DFT results

At the SCAN level, $\mathrm{C_{N}}$ (site 1 of 4) in Nb$_3$Mo$_3$N$_4$ (space group No. 99) (25% C) shows an average DOS within approximately ±0.4 eV of the Fermi level of 0.403 states/eV per atom.

According to DFT (PBEsol), Sn$_6$Ge$_8$Si$_5$C (space group No. 6) has a calculated energy band gap of 0.0 eV.

At the rSCAN level, the (100) surface of GaB2N3 (space group Imm2) (4.1 Å film) (remark: doubtful: it includes the strain energy of another functional's geometry) shows a surface energy γ of 2.0 J/m².

At the PET-MAD-S 1.6 (machine-learned potential) level, Ti substituting for Ta in TaMoCo6 (space group P4/mmm) (1 in 4) shows a ΔE$_{sub}$ of -0.3 eV.

At the DFT-LDA level, the (100) surface of Fe$_2$Ni$_3$ (space group No. 12) (3.5 Å film) shows a magnetic moment per atom of 1.5 μ_B/atom.

According to DFT (PBEsol), the (010) surface of HfTaNbC$_3$ (space group No. 44) (9.0 Å film) has an average DOS within approximately ±0.2 eV of the Fermi level of 0.226 states/eV per atom.

At the DFT (PBE) level, the (100) surface of LaFe$_2$Si$_2$ (space group No. 139) (8.1 Å film) (remark: doubtful) shows a work function φ of 4.1 eV.

According to DFT (PBE), $\mathrm{P_{Ge}}$ (site 5 of 7) in ordered Ge$_{0.875}$Si$_{0.125}$ (space group No. 156) (1 in 28) has a lattice constant a of 4.056 Å, a c-axis lattice parameter of 13.19 Å, an avg. dopant–NN distance (4 neighbors) of 2.473 Å and a ΔV$_{atom}$/V$_{atom}$ of 0.113 %.

At the DFT-LDA level, $\mathrm{In_{Zr}}$ in ordered Hf$_{0.75}$Zr$_{0.25}$O$_2$ (space group No. 111) (1 in 4) (remark: doubtful: it includes the strain energy of another functional's geometry) shows a ΔE$_{sub}$ of 8.2 eV.

At the r2SCAN+rVV10 level, Pb3C2Ge (space group P3m1) shows an average DOS within approximately ±0.4 eV of the Fermi level of 0.217 states/eV per atom.

According to GW (G0W0@PBEsol), Na2TiMoO6 (space group R3) has a calculated energy band gap of 3.3 eV.

At the DFT (r2SCAN) level, a zinc substitutional on boron in hexagonal Mg3BN3 (1 out of 8) shows a M$_{tot}$ per cell of 1 Bohr magnetons and a maximum local spin moment of 0.121 Bohr magnetons.

According to vdW-DF2, the (100) surface of TaMoN (space group P4/nmm) (7.7 Å film) has a surface energy γ of 2.9 J/m².

According to optB88-vdW, the (11$\bar{2}$0) surface of Hf$_2$Ti$_2$CN$_3$ (space group No. 166) (6.3 Å film) has an average DOS within approximately ±0.2 eV of the Fermi level of 0.494 states/eV per atom.

According to MACE-MPA-0 (machine-learned potential), Cd$_2$SiGeO$_6$ (space group No. 148) has a Θ$_D$ (elastic) of 577.9 K.

According to PBE0@PBE, the (11$\bar{2}$0) surface of Cd$_3$ZnSe$_2$Te$_2$ (space group No. 156) (11.1 Å film) has a conduction band minimum below the vacuum level of 3.6 eV.